DFT results

At the DFT-PBEsol level, Al2PBi in R-3m (+1.2% biaxial strain parallel to (0001)) shows a DOS at the Fermi level of 0.408 states/eV per atom, an average Fermi velocity of 9.595 10⁵ m/s, an E_strained − E_unstrained of 2.403 meV atom⁻¹ and an average of the two in-plane principal stresses (tension taken as positive) of 1.470 GPa.
At the DFT-r2SCAN level, MgVO3 in Cmcm shows a max. atomic spin moment m_s of 1.025 μ_B.
According to PBE0@PBE, Mg3Cd3SeTe5 in P3m1 (+3.6% biaxial strain in the (10-10) plane, other dimensions held) has a computed band gap of 1.85 eV.
At the DFT-PBE level, ordered Sc0.375Al0.625N in Cm (remark: doubtful) shows an average electron effective mass of 1.12 m_e.
At the BLYP level, Na4RuPtSb4 in C2/m (+0.75% uniaxial strain along [010]) shows a DOS within ~0.2 eV of E_F of 0.459 states/eV per atom.
At the DFT-PBE level, RuNi2Cu2 in C2/m (+3% biaxial strain parallel to (100)) shows a DOS within ~0.2 eV of E_F of 1.047 states/eV per atom, a spin polarization around the Fermi energy of -23.83 % and a max. atomic spin moment m_s of 1.051 μ_B.
According to PBEsol+D3, CdHgSTe in P3m1 (+1% uniaxial strain along [0001], other dimensions held) (remark: without LO-TO splitting) has a highest-frequency Γ mode without LO–TO splitting of 273 cm-1.
According to DFT (LDA), CaMnPb in P4/nmm (same cell size and shape as CaMnSn) has a magnetic moment of 1.31 Bohr magnetons per atom.